According to DFT (r2SCAN), Ca3Zn2Ga in P-3m1 (+1% isotropic strain within the (10-10) plane) has a c-axis lattice parameter of 12.81 angstrom, a calculated density of 3.588 g/cm3, a mean nearest-neighbour distance of 3.151 angstrom, a minimum first-shell coordination distance d_min of Ca of 3.147 angstrom, a longest Ca bond length in the first coordination shell of 3.250 angstrom and a lattice strain perpendicular to the (10-10) planes of -0.549 %.
At the hybrid DFT (HSE06) level, Cs2TeO2F4 in I4/mmm (external pressure of 4 GPa) shows a c-axis lattice parameter of 9.545 angstrom and a calculated density of 4.891 g/cm3.